Within r2SCAN+rVV10, a C atom (in C8H11O2Si; bonded to 3 H and O; one of 2 alike) of the adsorbed product of the step O-H* + SiPh(OMe)3 → O-SiPh(OMe)2* + MeOH on hydroxylated m-HfO2(-111) with terminal and bridging OH coverages of 2.3 and 2.3 nm⁻² (coverage 0.76 per nm²) (remark: the product may have lower forms) is found to have a bond length C-H of 1.09 Å, a bond length C-O of 1.44 Å and a height above the adsorbate-free surface's top heavy atom of 1.3 Å. Within r2SCAN+rVV10, a C atom (bonded to 3 H and C) of intact adsorbed acetic acid on bare CoSi2(111), ending in a Si-Co-Si trilayer (coverage 0.91 per nm²) (remark: at best metastable, as a reacted form is lower) is found to have a bond length C-H of 1.09 Å, a bond length C-C of 1.48 Å and a height above the adsorbate-free surface's top heavy atom of 4.1 Å. Within r2SCAN+rVV10, a C atom (in C2H6Al; bonded to 3 H and Al) of the adsorbed product of the step AlMe3 → AlMe2* + Me* on bare Mo(110) slab (coverage 0.89 per nm²) (remark: the product may have lower forms) is found to have a bond length C-H of 1.09 Å, a bond length C-Al of 1.96 Å and a height above the adsorbate-free surface's top heavy atom of 3.9 Å. A C atom (bonded to H, C and N, and to Rh of the surface; one of 2 alike) of intact adsorbed pyrrole on bare Rh(111) (coverage 1.01 per nm²) was studied in r2SCAN+rVV10, where its bond length C-H equals 1.08 Å, its bond length C-C equals 1.43 Å, its bond length C-N equals 1.45 Å, its bond length C-Rh (to the surface) equals 2.11 Å and its height above the adsorbate-free surface's top heavy atom equals 2.1 Å. Within PBEsol at r2SCAN's lattice, the H_i–C_Si complex in α-quartz SiO2 (charge -1, C1 symmetry) is found to have a bond length C-H (at the defect) of 1.113 Å. A C atom (bonded to H, O and 2 C) of intact adsorbed iPrOH on clean monoclinic ZrO2(-111) surface (coverage 0.75 per nm²) was studied in r2SCAN+rVV10, where its bond length C-H equals 1.10 Å, its bond length C-O equals 1.44 Å, its bond length C-C equals 1.51 Å and its height above the adsorbate-free surface's top heavy atom equals 1.9 Å. Within r2SCAN+rVV10, a C atom (in C2H5Zn; bonded to 3 H and C) of the adsorbed product of the step O-H* + ZnEt2 → O-ZnEt* + C2H6 on a-InGaZnO4 (6.9 OH/nm²) (coverage 0.86 per nm²) (remark: one small patch, and a learned potential made the glass; the surface is metastable, as it has a lower form; the product may have lower forms) is found to have a bond length C-H of 1.09 Å, a bond length C-C of 1.53 Å and a height above the adsorbate-free surface's top heavy atom of 2.7 Å. A C atom (bonded to 3 H and C; one of 2 alike) of intact adsorbed iPrOH on bare AlN(10-10) (coverage 1.08 per nm²) was studied in r2SCAN+rVV10 (remark: at best metastable, as a reacted form is lower), where its bond length C-H equals 1.09 Å, its bond length C-C equals 1.51 Å and its height above the adsorbate-free surface's top heavy atom equals 3.0 Å.